According to GGA-PBEsol, a 2D form of In₅GaTe₄Se₂ (under an in-plane biaxial strain of +3%) has a mean NN distance of 2.699 Å, a thickness excluding van der Waals radii of 5.555 Å, a minimum distance from Se to its nearest neighbors of 2.497 Å and a d_max from Se to its first coordination shell of 2.705 Å.

According to DFT-LDA, a sheet of SnPbSSe has a mean NN distance of 2.647 Å, a thickness excluding van der Waals radii of 2.741 Å, an a-axis length of 4.154 Å and a mean Pb-site bond distance (CN = 3) of 2.874 Å.

According to PBE+D3(BJ), 1T-HfSe₂ (under +3.6% shear between [112̄0] and [0001]) has a mean NN distance of 2.666 Å, a minimum distance from Se to its nearest neighbors of 2.666 Å and a d_max from Se to its first coordination shell of 2.671 Å.

At the r²SCAN level, tetragonal Ag₆InSn in P4/mmm (-4.5% biaxial (001) strain at constant perpendicular cell length) shows a mean NN distance of 2.821 Å, a minimum distance from Ag to its nearest neighbors of 2.815 Å and a d_max from Ag to its first coordination shell of 2.923 Å.

According to GGA-PBEsol, monoclinic Au₇Cu in C2/m (+3% biaxial (100) strain at constant perpendicular cell length) has a mean NN distance of 2.837 Å, a minimum distance from Au to its nearest neighbors of 2.778 Å and a d_max from Au to its first coordination shell of 3.016 Å.

According to GGA-PBEsol, hexagonal K₂PbZnAs₂ in P6̄m2 (lattice fixed to that of K₂HgZnAs₂) has a mean NN distance of 2.852 Å and a mean Pb-site bond distance (CN = 3) of 2.531 Å.

At the GGA-PBE level, B-Nb2O5 in C2/c (remark: doubtful) shows a mean NN distance of 1.864 Å.

At the r²SCAN level, cubic RuSi in P2₁3 (lattice fixed to that of CoSi) shows a mean NN distance of 2.271 Å and a mean Ru-site bond distance (CN = 13) of 2.508 Å.

According to PBE+D3(BJ), monoclinic Nb₂WMoS₈ in Cm ([001] axis strained by -4.5%, remaining dimensions unchanged) has a mean NN distance of 2.399 Å, a minimum distance from S to its nearest neighbors of 2.381 Å and a d_max from S to its first coordination shell of 2.438 Å.

At the GGA-PBE level, orthorhombic MoGeSi in Cmcm (under +1.12% shear between [100] and [010]) shows a mean NN distance of 2.641 Å, a minimum distance from Ge to its nearest neighbors of 2.640 Å and a d_max from Ge to its first coordination shell of 2.752 Å.

At the GGA-PBEsol level, tetragonal AuTlTe₂ in I4̄m2 (-2.25% biaxial (001) strain at constant perpendicular cell length) shows a mean NN distance of 2.839 Å, a minimum distance from Au to its nearest neighbors of 2.670 Å and a d_max from Au to its first coordination shell of 2.670 Å.

At the GGA-PBEsol level, trigonal In₂Al₄PAs₅ in P3m1 (under +5.4% shear between [11̄00] and [112̄0]) shows a mean NN distance of 2.637 Å, a minimum distance from Al to its nearest neighbors of 2.546 Å and a d_max from Al to its first coordination shell of 3.240 Å.